Calculated properties

Compound & Symmetry & Method & Enthalpy of formation [eV atom⁻¹] \\
\hline
Ag2HgGeSe4 & I-4, No. 82 & optB88-vdW & -0.16 \\